First-principles data

We ran r2SCAN+rVV10 on C22H16N2O (space group P1, No. 1) and found that its C 2p electron count per atom (filled states) is 2.8, its mean energy of the filled carbon 2p states measured from the valence band edge is -5.16 eV, its H 1s electron count per atom (filled states) is 0.7, its mean energy of the filled hydrogen 1s states measured from the valence band edge is -6.13 eV, its O 2p electron count per atom (filled states) is 4.6 and its mean energy of the filled oxygen 2p states measured from the valence band edge is -3.70 eV. When Cr3MgTl2F12 (space group R-3m, No. 166) is calculated with r2SCAN+U, the Tl 6s electron count per atom (filled states) is 1.9, the thallium 6s band centre (filled states only, Fermi level at zero) is -6.11 eV, the Tl 6p electron count per atom (filled states) is 0.3, the thallium 6p band centre (filled states only, Fermi level at zero) is -6.73 eV, the Cr 3d electron count per atom (filled states) is 4.0 and the chromium 3d band centre (filled states only, Fermi level at zero) is -4.32 eV. We ran r2SCAN+rVV10 on PtNb2Se6 (space group C2/m, No. 12) and found that its Pt 5d electron count per atom (filled states) is 8.4, its platinum 5d band centre (filled states only, Fermi level at zero) is -3.95 eV, its Nb 4d electron count per atom (filled states) is 4.0, its niobium 4d band centre (filled states only, Fermi level at zero) is -2.88 eV, its Se 4p electron count per atom (filled states) is 4.3 and its selenium 4p band centre (filled states only, Fermi level at zero) is -3.14 eV. When Ga4Ni2La3 (space group C2/m, No. 12) is calculated with r2SCAN, the La 5d electron count per atom (filled states) is 2.2, the lanthanum 5d band centre (filled states only, Fermi level at zero) is -2.24 eV, the La 4f electron count per atom (filled states) is 0.2, the lanthanum 4f band centre (filled states only, Fermi level at zero) is -1.23 eV, the Ni 3d electron count per atom (filled states) is 8.9 and the nickel 3d band centre (filled states only, Fermi level at zero) is -1.56 eV. We ran r2SCAN on CrW5Ta6 (space group Immm, No. 71) and found that its Ta 5d electron count per atom (filled states) is 4.0, its tantalum 5d band centre (filled states only, Fermi level at zero) is -2.20 eV, its W 5d electron count per atom (filled states) is 5.0, its tungsten 5d band centre (filled states only, Fermi level at zero) is -2.07 eV, its Cr 3d electron count per atom (filled states) is 5.0 and its chromium 3d band centre (filled states only, Fermi level at zero) is -1.98 eV. We ran r2SCAN+rVV10 on EuSrGeSe4 (space group Ama2, No. 40) and found that its Se 4p electron count per atom (filled states) is 4.7 and its mean energy of the filled selenium 4p states measured from the valence band edge is -3.52 eV. When ZnAu2RhSc4 (space group R-3m, No. 166) is calculated with r2SCAN, the Zn 3d electron count per atom (filled states) is 9.9 and the zinc 3d band centre (filled states only, Fermi level at zero) is -7.35 eV. We ran r2SCAN on Pd4VNb (space group C2/m, No. 12) and found that its Nb 4d electron count per atom (filled states) is 4.1, its niobium 4d band centre (filled states only, Fermi level at zero) is -2.80 eV, its V 3d electron count per atom (filled states) is 3.7, its vanadium 3d band centre (filled states only, Fermi level at zero) is -1.73 eV, its Pd 4d electron count per atom (filled states) is 9.2 and its palladium 4d band centre (filled states only, Fermi level at zero) is -3.43 eV. We ran r2SCAN on SnGa3In (space group P-1, No. 2) and found that its Ga 4p electron count per atom (filled states) is 1.9, its gallium 4p band centre (filled states only, Fermi level at zero) is -3.97 eV, its Sn 5s electron count per atom (filled states) is 1.5, its tin 5s band centre (filled states only, Fermi level at zero) is -6.69 eV, its Sn 5p electron count per atom (filled states) is 2.3 and its tin 5p band centre (filled states only, Fermi level at zero) is -3.05 eV. We ran r2SCAN on Hf2ZrPd4Sb4 (space group I-42m) and found that its Sb 5s electron count per atom (filled states) is 1.5, its mean energy of the filled antimony 5s states measured from the valence band edge is -9.70 eV, its Sb 5p electron count per atom (filled states) is 3.7 and its mean energy of the filled antimony 5p states measured from the valence band edge is -2.98 eV. When VSnSbO6 (space group P4_2nm, No. 102) is calculated with r2SCAN+U, the Sb 5s electron count per atom (filled states) is 0.7, the mean energy of the filled antimony 5s states measured from the valence band edge is -9.72 eV, the Sb 5p electron count per atom (filled states) is 1.1, the mean energy of the filled antimony 5p states measured from the valence band edge is -6.32 eV, the O 2p electron count per atom (filled states) is 5.0 and the mean energy of the filled oxygen 2p states measured from the valence band edge is -4.19 eV. When RhMnGe (space group P-62m, No. 189) is calculated with r2SCAN, the Ge 4p electron count per atom (filled states) is 3.1 and the germanium 4p band centre (filled states only, Fermi level at zero) is -4.06 eV. When Zn3CuPt4La2 (space group P-4m2, No. 115) is calculated with r2SCAN, the Cu 3d electron count per atom (filled states) is 9.8, the copper 3d band centre (filled states only, Fermi level at zero) is -2.69 eV, the Zn 3d electron count per atom (filled states) is 9.9 and the zinc 3d band centre (filled states only, Fermi level at zero) is -7.38 eV. We ran r2SCAN on Ga7CuCa2 (space group P-4m2, No. 115) and found that its Cu 3d electron count per atom (filled states) is 9.7, its copper 3d band centre (filled states only, Fermi level at zero) is -3.18 eV, its Ga 4s electron count per atom (filled states) is 1.1, its gallium 4s band centre (filled states only, Fermi level at zero) is -6.90 eV, its Ga 4p electron count per atom (filled states) is 2.4 and its gallium 4p band centre (filled states only, Fermi level at zero) is -3.49 eV. We ran r2SCAN+rVV10 on BeTl2Br4 (space group P2_1/m, No. 11) and found that its Tl 6s electron count per atom (filled states) is 1.9, its mean energy of the filled thallium 6s states measured from the valence band edge is -3.40 eV, its Tl 6p electron count per atom (filled states) is 0.7, its Br 4p electron count per atom (filled states) is 5.3 and its mean energy of the filled bromine 4p states measured from the valence band edge is -1.76 eV. When AuRhS2 (space group R-3m) is calculated with r2SCAN, the Au 5d electron count per atom (filled states) is 9.5, the mean energy of the filled gold 5d states measured from the valence band edge is -3.12 eV, the Rh 4d electron count per atom (filled states) is 7.8, the mean energy of the filled rhodium 4d states measured from the valence band edge is -2.59 eV, the S 3p electron count per atom (filled states) is 4.4 and the mean energy of the filled sulfur 3p states measured from the valence band edge is -3.92 eV. We ran r2SCAN on Ga2ZnAg6 (space group C2/m, No. 12) and found that its Ga 4p electron count per atom (filled states) is 2.6 and its gallium 4p band centre (filled states only, Fermi level at zero) is -3.70 eV. We ran r2SCAN on FrBePO4 (space group Pnma) and found that its P 3p electron count per atom (filled states) is 1.1, its mean energy of the filled phosphorus 3p states measured from the valence band edge is -5.43 eV, its O 2p electron count per atom (filled states) is 5.1 and its mean energy of the filled oxygen 2p states measured from the valence band edge is -2.88 eV. We ran r2SCAN on BiRh2Hf2Sb (space group Pm, No. 6) and found that its Bi 6p electron count per atom (filled states) is 3.5, its mean energy of the filled bismuth 6p states measured from the valence band edge is -3.47 eV, its Sb 5s electron count per atom (filled states) is 1.5, its mean energy of the filled antimony 5s states measured from the valence band edge is -10.26 eV, its Sb 5p electron count per atom (filled states) is 3.6 and its mean energy of the filled antimony 5p states measured from the valence band edge is -3.63 eV. We ran r2SCAN+rVV10 on InNaGe2Cl6 (space group C2/c, No. 15) and found that its Cl 3p electron count per atom (filled states) is 5.4 and its mean energy of the filled chlorine 3p states measured from the valence band edge is -2.61 eV. When Tc2HgPbO8 (space group R-3m, No. 166) is calculated with r2SCAN, the Pb 6s electron count per atom (filled states) is 1.9, the mean energy of the filled lead 6s states measured from the valence band edge is -6.81 eV, the Pb 6p electron count per atom (filled states) is 0.7, the mean energy of the filled lead 6p states measured from the valence band edge is -5.21 eV, the Hg 5d electron count per atom (filled states) is 10 and the mean energy of the filled mercury 5d states measured from the valence band edge is -3.75 eV. When C8H14CaN4O8S2 (space group P-1) is calculated with r2SCAN+rVV10, the C 2p electron count per atom (filled states) is 2.3, the mean energy of the filled carbon 2p states measured from the valence band edge is -6.00 eV, the O 2p electron count per atom (filled states) is 4.9, the mean energy of the filled oxygen 2p states measured from the valence band edge is -4.17 eV, the N 2p electron count per atom (filled states) is 3.7 and the mean energy of the filled nitrogen 2p states measured from the valence band edge is -6.78 eV. When TiIrGe (space group Pnma) is calculated with r2SCAN, the Ti 3d electron count per atom (filled states) is 2.9, the titanium 3d band centre (filled states only, Fermi level at zero) is -2.10 eV, the Ir 5d electron count per atom (filled states) is 8.1, the iridium 5d band centre (filled states only, Fermi level at zero) is -3.54 eV, the Ge 4s electron count per atom (filled states) is 1.4 and the germanium 4s band centre (filled states only, Fermi level at zero) is -10.11 eV. We ran r2SCAN on Mo2TiGe6 (space group C222, No. 21) and found that its Ge 4p electron count per atom (filled states) is 2.6 and its germanium 4p band centre (filled states only, Fermi level at zero) is -4.52 eV.